First-principles data

Calculations on In2GaAlAs4 in Cm with DFT (r2SCAN) yield a cell length a of 13.79 angstrom, a length of lattice vector b of 4.155 angstrom, a lattice parameter c of 7.225 angstrom, a D_calc of 5.100 g cm⁻³, an average nearest-neighbor distance ⟨d_NN⟩ of 2.502 angstrom and a conventional unit-cell parameter β of 99.89 degrees.
With DFT-PBEsol, we obtain for Mn3PtN in P-4m2, #115 (biaxially strained by -3.6% in the (001) plane) a cell length a of 3.712 angstrom, a lattice parameter c of 3.909 angstrom, a D_calc of 11.53 g cm⁻³, an average nearest-neighbor distance ⟨d_NN⟩ of 2.027 angstrom, a distance from nitrogen to the closest atom in its first coordination shell of 1.861 angstrom and a distance from N to its farthest first-shell neighbor of 1.955 angstrom.
With DFT-PBEsol, we obtain for KMoS2 in P-1, #2 (ε_[100] = +1%, uniaxial) a cell length a of 6.823 angstrom, a length of lattice vector b of 6.887 angstrom, a lattice parameter c of 7.460 angstrom, a D_calc of 4.328 g cm⁻³, an average nearest-neighbor distance ⟨d_NN⟩ of 2.545 angstrom and a distance from sulfur to the closest atom in its first coordination shell of 2.359 angstrom.
Calculations on orthorhombic samarium nickel oxide with PBE+U yield a cell length a of 5.577 angstrom, a length of lattice vector b of 7.637 angstrom and a lattice parameter c of 5.334 angstrom. Experiment gives it a = 3.796 Å (perovskite, 298 K, mean pseudocubic parameter, unstrained, on the paper's own axes).
Calculations on BST 50/50 in Fm-3m, #225 (5 GPa) with DFT-PBE yield a cell length a of 7.895 angstrom, a D_calc of 5.623 g cm⁻³, an average nearest-neighbor distance ⟨d_NN⟩ of 2.137 angstrom, a distance from barium to the closest atom in its first coordination shell of 2.791 angstrom, a distance from Ba to its farthest first-shell neighbor of 2.791 angstrom and a relative volume variation of -2.760 %.
With DFT-PBE, we obtain for rock-salt lanthanum mononitride in Fm-3m, #225 a cell length a of 5.306 angstrom, a D_calc of 6.798 g cm⁻³ and an average nearest-neighbor distance ⟨d_NN⟩ of 2.653 angstrom. As measured, it has a = 5.295 Å (NaCl type) and a density of 6.85 g/cm³ (cubic, theoretical density).
Calculations on NaKNiF4 in I4mm, #107 with DFT-PBEsol yield a cell length a of 3.956 angstrom, a lattice parameter c of 12.37 angstrom, a D_calc of 3.376 g cm⁻³, an average nearest-neighbor distance ⟨d_NN⟩ of 2.106 angstrom, a distance from sodium to the closest atom in its first coordination shell of 2.403 angstrom and a distance from Na to its farthest first-shell neighbor of 2.804 angstrom.
Calculations on OsSnS in Pmn2_1, #31 with DFT-PBEsol yield a cell length a of 3.054 angstrom, a length of lattice vector b of 5.611 angstrom, a lattice parameter c of 6.256 angstrom, a D_calc of 10.56 g cm⁻³ and an average nearest-neighbor distance ⟨d_NN⟩ of 2.414 angstrom.
Calculations on La2TiMnS6 in Fm-3m with DFT-PBEsol yield a cell length a of 9.191 angstrom, a D_calc of 4.902 g cm⁻³ and an average nearest-neighbor distance ⟨d_NN⟩ of 2.466 angstrom.
Calculations on KTiSSe in Pmm2, #25 with DFT (LDA) yield a cell length a of 3.898 angstrom, a length of lattice vector b of 4.044 angstrom, a lattice parameter c of 7.164 angstrom, a D_calc of 2.911 g cm⁻³ and an average nearest-neighbor distance ⟨d_NN⟩ of 2.505 angstrom.
With PBE+U, we obtain for BaEuPbP2 in Cmc2_1, #36 a cell length a of 4.277 angstrom, a length of lattice vector b of 19.66 angstrom and a lattice parameter c of 7.335 angstrom.
With DFT-PBEsol, we obtain for VHfCN in R3m, #160 (biaxially strained by -1.5% in the (0001) plane) a cell length a of 3.030 angstrom, a lattice parameter c of 15.08 angstrom, a D_calc of 10.61 g cm⁻³, an average nearest-neighbor distance ⟨d_NN⟩ of 2.120 angstrom, a distance from hafnium to the closest atom in its first coordination shell of 2.207 angstrom and a distance from Hf to its farthest first-shell neighbor of 2.213 angstrom.